{"compound": "gaseous Mg(NCO)2⁻", "system": "doublet, anion of: bis(isocyanato)magnesium", "method": "ωB97X-D3(BJ)", "Hirshfeld charge q(Mg) [e]": 0.21, "Hirshfeld charge on each isocyanato ligand [e]": -0.60, "Hirshfeld N_α − N_β for the Mg atom": 0.89, "Hirshfeld spin population on each isocyanato ligand": 0.06}
{"compound": "Mo", "space_group": "Im-3m, cubic", "system": "freestanding 3 nm (100) film, thickness 19 ML, temperature 300 K, current direction [001]", "method": "r2SCAN", "remark": "not checked against measurements", "G_ball/W [G₀/nm]": 29.7, "ballistic conductance per unit cross-sectional area [×10¹⁵ S/m²]": 0.768, "ballistic conductance per unit area relative to bulk": 0.624, "ratio of electrical conductivity to that of the bulk for a common constant relaxation time": 0.413}
{"compound": "a-InGaZnO4 obtained at a quenching rate of 3 K ps⁻¹", "system": "O atom (neighbours Ga at 1.86 Å (which has 3 O), Zn at 1.93 Å (4 O), In at 2.15 Å (5 O); 2.1 Å from the defect) at an O vacancy (charge 0; the missing O was bonded to 3 Ga; nearest metals Ga at 1.7 Å, Ga at 1.9 Å, Ga at 2.4 Å, Ga at 2.8 Å and Zn at 3.3 Å)", "method": "HSE06 on r2SCAN geometries", "remark": "such values missed their lab check; a learned potential made the glass", "C_Q(¹⁷O) [MHz]": 5.26, "asymmetry η_Q of the quadrupole coupling tensor": 0.30}
{"compound": "dissociative attachment process e + AsFBr2 → Br⁻ + AsFBr in the gas phase", "method": "r2SCAN-D4//ωB97X-D3(BJ)", "remark": "not checked against measurements", "thermochemical threshold E_th(0 K) [eV]": -0.56}
{"compound": "amorphous SiBCN with 8% H (modelled as Si28B24N54C8H10)", "system": "one Ar atom, at one cell's bottleneck, in a ring of 8 Si, 3 B and 11 N atoms, centred 1.98 Å from the nearest atom of the undisturbed glass, closest contact Ar to H 2.27 Å, at the transition state", "method": "r2SCAN+rVV10", "remark": "the glass is a bond-switching model", "guest harm. vib. freq. (highest, glass fixed) [cm^-1]": 290, "harmonic vibrational frequency of the guest's 2nd highest mode with the glass atoms frozen [cm^-1]": 150}
{"compound": "reaction Ru(EtCp)2* → Ru(cyclo[C(CHCH3)CHCHCHCH])(EtCp)* + H* on Ru(0001) precovered with 1.3 (EtCp) per nm²", "system": "1.59 nm² surface supercell", "method": "RPBE//rev-vdW-DF2", "transition-state destabilisation relative to the clean surface, both energies referenced to the gas (positive = less stable) [eV]": 0.78}
{"compound": "diamond cubic Si", "space_group": "Fd-3m, cubic", "system": "In–Fe defect pair (In_Si–Fe_i), charge 0, spin 3/2, about C2v symmetry, nucleus: In with 4 Si at 2.51 to 2.62 Å and 1 Fe at 2.74 Å, part of the defect, 2.74 Å from the atom with the most spin", "method": "r2SCAN on HSE06 geometries", "Voronoi atomic spin population ρ [electrons]": 0.068}
{"compound": "an O vacancy near the interface of amorphous SiO2 on amorphous InGaZnO4", "system": "1.5 Å into the amorphous SiO2 from interface 2, at a site bonded to 2 Si", "method": "HSE06", "remark": "one site in one model; one charge is only metastable; includes a wider rearrangement of the stack; the carrier is trapped on other atoms nearby; a lower state of another sort isn't counted; not converged with the cell's size; this method missed its lab check; includes rebonding", "Franck–Condon (vertical) transition level from charge 0 to +1, above E_v of a-InGaZnO4 [eV]": 0.78, "relaxation energy after the vertical transition from charge 0 to +1 [eV]": 2.12, "configuration coordinate displacement ΔQ for the +1/0 transition [amu^½ Å]": 22.2}
{"compound": "bixbyite In2O3", "space_group": "Ia-3", "system": "Mg on In's site, charge +1, spin 1, on the In site with 6 O at a mean 2.19 Å, about C1 symmetry, nucleus: O with 1 Mg at 2.08 Å and 3 In at 2.19 to 2.32 Å, 3.39 Å from the atom with the most spin", "method": "HSE06", "remark": "a lower, rearranged state exists", "¹⁷O isotropic hyperfine coupling constant [MHz]": -18.2, "¹⁷O dipolar hyperfine coupling T (A∥ = a_iso + 2T) [MHz]": -18.7, "quadrupolar coupling constant χ of oxygen-17 [MHz]": -3.15, "asymmetry of the EFG tensor": 0.58, "Voronoi atomic spin population ρ [electrons]": 0.227, "s-orbital spin population in the atom's PAW sphere [electrons]": 0.006}
{"compound": "β-Si3N4", "space_group": "P63/m, hexagonal", "system": "As replacing N (AsN), N site in a shell of 3 Si, mean radius 1.74 Å, charge states +1 and 0 with net moments of 1 μB and 0 μB respectively, the +1 state being metastable", "method": "DD-r2SCAN", "remark": "one charge is never the lowest (negative U); from an extrapolated curve; such barriers missed their lab check, and real ones can be far lower", "classical activation energy for hole capture at charge 0, from the CC diagram [eV]": 0.06}
{"compound": "Al(CH3CH(CH2)CH3)2I(ads) on Al3Ta(110) (Al termination)", "method": "r2SCAN+rVV10//rev-vdW-DF2", "remark": "the same calculation in rev-vdW-DF2 missed its lab check on binding energies; some starts fell apart, so it may be short-lived", "harmonic Gibbs free energy of adsorption at 10 Pa and 200 °C [eV]": -0.33, "harmonic Gibbs free energy of adsorption at 10 Pa and 300 °C [eV]": -0.03, "harmonic Gibbs free energy of adsorption at 10 Pa and 400 °C [eV]": 0.28}
{"compound": "alpha-quartz SiO2", "system": "Zn replacing Si (ZnSi), total spin moment of 2 μB in the +2 charge state and 1 μB in the +1 charge state", "method": "r2SCAN", "remark": "it has rearranged away from the named sites; the same atoms are lower as another defect; the spin is unsure; one charge would lose its carrier to a band", "configuration coordinate displacement ΔQ for the +2/+1 transition [amu^½ Å]": 3.26, "max. atomic displacement, +2/+1 [Å]": 0.28}
{"compound": "RuCp2 adsorbed on GaN(0001), with OH on three in four of the top Ga atoms and H2O on the rest", "system": "coverage 0.95 per nm², intact", "method": "r2SCAN+rVV10", "remark": "not checked against measurements; the slab has an unscreened polarization field; the surface is metastable, as it has a lower form", "adsorption energy (negative if bound) [eV]": -0.58}
{"compound": "CH2NH2* → CH2* + NH2* reaction on aluminum-terminated γ-TiAl(110)", "method": "harmonic transition-state theory on r2SCAN+rVV10//rev-vdW-DF2", "remark": "the same calculation in rev-vdW-DF2 missed its lab check on barriers; the slab's lower magnetic state isn't used", "lg(k_fwd/s⁻¹) at 200 °C": 5.6, "lg(k_fwd/s⁻¹) at 300 °C": 7.0, "lg(k_fwd/s⁻¹) at 400 °C": 7.9, "log10 of the reverse rate coefficient in s⁻¹ per surface site at 300 °C, for unit coverages of the reacting species": -4.9}
{"compound": "fluorine-doped silicate glass (SiOF) with 7 at% F (Si36F8O68 supercell)", "system": "reaction Si-O + NH3 → Si-NH2 + H-O of one molecule with one Si-O bond, single typical site: bond length 1.62 Å, Si under attack with 4 O neighbors, departing O with 2 Si neighbors and a bond angle of 142°", "method": "r2SCAN on r2SCAN+rVV10 geometries", "remark": "not checked against measurements; the glass is a bond-switching model; other bonds change too", "energy of the pre-reaction complex relative to the gas-phase molecule and the bare glass [eV]": -0.08}
{"compound": "alpha-Al2O3", "space_group": "R-3c, rhombohedral", "system": "C–vacancy defect pair (CO–VO), charge -1, spin 1/2, about C1 symmetry, nucleus: Al with 4 O at 1.82 to 2.04 Å and 1 C at 1.88 Å, 3.63 Å from the atom with the most spin", "method": "PBEsol on HSE06 geometries", "remark": "the isotropic part lacks core polarization", "a_iso(²⁷Al) [MHz]": -8.97, "axial part b of the aluminum-27 hyperfine interaction (A∥ = A_iso + 2b) [MHz]": 3.61}
{"compound": "Os", "space_group": "P63/mmc, hexagonal", "system": "free-standing [10-10] NW (diameter 0.55 nm), 8 atoms/cell, 300 K, I ∥ wire axis", "method": "r2SCAN", "remark": "not checked against measurements; magnetic here, unlike the bulk, perhaps spuriously; functionals differ widely on its moments; its moments gain little, and may vanish with more k-points; a lower magnetic state may have been missed", "ballistic-limit conductance (chemical potential shift Δμ = -0.2 eV) [G₀]": 3.52, "ballistic-limit conductance (chemical potential shift Δμ = -0.1 eV) [G₀]": 4.10, "ballistic-limit conductance (chemical potential shift Δμ = +0.1 eV) [G₀]": 4.83, "ballistic-limit conductance (chemical potential shift Δμ = +0.2 eV) [G₀]": 4.41}
{"compound": "amorphous ternary oxide containing indium and zinc in a mole ratio of 2 to 1", "system": "O atom (bonded to 2 In and 2 Zn at 2.07 to 2.11 Å), non-defective cell, melt-quench realization 2", "method": "r2SCAN", "remark": "such values missed their lab check; a learned potential made the glass; the sign means little, as η is near 1", "C_Q(¹⁷O) [MHz]": -3.22, "asymmetry η_Q of the quadrupole coupling tensor": 0.96}
{"compound": "clean TiN(100)", "system": "reaction imidazole → C3H3N2* + H* (by C-H scission, with the H going to the surface's N), 1.16 nm² surface unit cell", "method": "r2SCAN+rVV10", "remark": "its electronic state is in doubt", "d_TS(H–N) of the bond formed in the reaction [Å]": 1.30, "d_TS(C–H) of the bond cleaved in the reaction [Å]": 1.38, "lower bound for the imaginary normal-mode frequency of the first-order saddle point [cm^-1]": 1256}
{"compound": "monoclinic HfO2", "space_group": "P21/c, monoclinic", "system": "Be replacing Hf (BeHf), charge -2, C1 symmetry, local vibrational mode: the highest of 2", "method": "PBEsol at r2SCAN's lattice", "remark": "its lab check passed, but had no case like this", "mode frequency (harmonic) [cm^-1]": 988}
{"compound": "unsupported w-ZnO(11-20) film (P6_3mc, 5 cation layers)", "system": "pristine surface", "method": "HSE06 on r2SCAN+rVV10 geometries", "remark": "not checked against measurements; the k-mesh can miss a band edge", "ionization energy averaged over both surfaces [eV]": 7.00, "mean of the top- and bottom-surface EAs [eV]": 4.03, "calculated E_gap (counting any surface states) [eV]": 2.98}
{"compound": "a single Co adatom on two layers of pseudomorphic Co on Cu(100)", "method": "r2SCAN+rVV10", "remark": "this method missed its lab check on metal adatoms; the added element's arrangement is assumed", "adsorption energy relative to the free atom (negative = bound) [eV]": -4.001}
{"compound": "S in place of one Rh atom in the top plane of the Rh(100) surface", "system": "S relaxes off the site", "method": "rev-vdW-DF2", "remark": "this method missed its lab check on pure metals", "E_sub (S from H2S(g) − H2(g), Rh to Rh(s)) [eV]": -1.91, "segregation energy ΔE_seg referenced to a like site 3.7 Å beneath the surface (negative values favour this site) [eV]": -3.00}
{"compound": "amorphous In-Ga-Zn oxide (In:Ga:Zn = 4:1:1)", "system": "H atom (of a hydroxyl; nearest O at 0.990 and 1.75 Å; its O has In at 2.11 Å (which has 5 O), In at 2.15 Å (5 O)) at interstitial H (charge +1; as a hydroxyl; nearest metals In at 2.6 Å, In at 2.6 Å, In at 2.7 Å, In at 3.2 Å and In at 3.5 Å)", "method": "LAK on r2SCAN geometries", "remark": "such values missed their lab check, which had only other elements; a learned potential made the glass; the structure isn't a minimum in HSE06", "²H quadrupole coupling C_Q (eQV_zz/h) [MHz]": 0.215, "asymmetry η_Q of the quadrupole coupling tensor": 0.04}
{"compound": "the aqueous conversion of [Fe(C2H8NO)2(OH)2(H2O)2]³⁺ (octahedral, sextet, ligand bound by 2 alcohol OH, protonated at amine N ×2 and coordinated alcohol O ×2) to [Fe(C2H7NO)(C2H8NO)(OH)(H2O)3]³⁺ (octahedral, sextet, ligand bound by 1 alcohol O and 1 alcohol OH, protonated at amine N ×2 and coordinated alcohol O)", "system": "balanced by liquid water; ligand, in any protonation state: ethanolamine", "method": "r2SCAN-D4/SMD//B3LYP-D4 with no outer waters", "remark": "not checked against measurements", "standard Gibbs energy change (ΔG°, 25 °C) [kJ mol⁻¹]": -9.1}
{"compound": "dissociative (e,2e) reaction of gas-phase TaF4Cl leading to neutral TaF4 and the Cl⁺ ion", "method": "B2GP-PLYP-D3(BJ)//ωB97X-D3(BJ)", "remark": "not checked against measurements", "thermochemical threshold E_th(0 K) [eV]": 17.20}
{"compound": "a-In–Ga–Zn–O with cation ratio In:Ga:Zn = 2:1:3", "system": "Ga atom (bonded to 3 O; to 4 O without the defect; 1.34 Å from the defect) at an O vacancy holding one H (charge -1; as H on metal; the missing O was bonded to 1 In, 2 Ga and 1 Zn; nearest metals Ga at 1.3 Å, In at 1.7 Å, Zn at 2.7 Å, Ga at 3.1 Å and Zn at 3.3 Å)", "method": "r2SCAN", "remark": "not checked against measurements; a learned potential made the glass; metals trap two of the electrons, and in HSE06 such forms are almost never as stable as charge +1; without the cell's charged background, about 0.2 eV higher per unit of positive charge; with the core hole its sign may differ", "Ga 1s binding energy shift in the initial-state approximation, relative to the Ga mean in the pristine film [eV]": 0.26, "initial-state contribution to the Ga 1s binding energy shift, referenced to the same atom with no defect present [eV]": 0.11}
{"compound": "wurtzite AlN", "space_group": "P63mc, hexagonal", "system": "C interstitial (C_i), total spin moment of 0 μB in the +4 charge state and 1 μB in the +3 charge state", "method": "HISS", "remark": "one charge is never the lowest (negative U); the same atoms are lower as another defect; an unsure charge correction; such barriers missed their lab check, and real ones can be far lower", "non-radiative electron-capture barrier by Marcus theory, starting from charge state +4 [eV]": 2.05, "classical activation energy for hole capture at charge +3, from the CC diagram [eV]": 0.00, "Marcus barrier for valence-band hole capture by the +3 charge state [eV]": 0.01}
{"compound": "zinc-blende SiGe", "space_group": "F-43m", "system": "B on Ge's site next to P on Ge's site, an ordered alloy, charge 0, atom: B with 4 Si at 2.08 to 2.11 Å, part of the defect", "method": "PBEsol ΔSCF on r2SCAN geometries", "remark": "such values missed their lab check, which had only other elements; one k-point can split like atoms by about 0.3 eV", "B 1s core-level shift with respect to B_Ge in the -1 charge state [eV]": 0.32}
{"compound": "wurtzite CdS", "system": "Na replacing Cd (NaCd)", "method": "r2SCAN+rVV10", "shortest Na–S bond length, q = +1 [Å]": 2.53, "displacement of Na from the lattice site in charge state +1 [Å]": 0.65, "shortest Na–S bond length, q = 0 [Å]": 2.62, "displacement of Na from the lattice site in charge state 0 [Å]": 0.06}
{"compound": "intermetallic AgAuCd2", "space_group": "Fm-3m, cubic", "system": "cell and coordinates from the r²SCAN meta-GGA", "method": "PBEsol + Boltzmann transport with a constant mean free path", "remark": "the same calculation in r2SCAN missed its lab check; the lattice has imaginary phonons at 295 K in one or more functionals", "apparent Hall density at T = 295 K based on the magnitude of the average R_H [×10²² cm⁻³]": 11.4, "Hall mobility at 295 K divided by the mean free path in nm [cm²/(V s)]": 0.571}
{"compound": "amorphous ternary oxide containing indium and gallium in a mole ratio of 1 to 1", "system": "In atom (bonded to 5 O; 2.07 Å from the defect) at an O vacancy (charge +2; the missing O was bonded to 1 In and 2 Ga; nearest metals Ga at 1.7 Å, Ga at 1.8 Å, In at 2.1 Å, Ga at 3.0 Å and Ga at 3.2 Å)", "method": "LAK on r2SCAN geometries", "remark": "such values missed their lab check, which had only other elements; a learned potential made the glass", "¹¹⁵In quadrupolar coupling constant C_Q [MHz]": -295}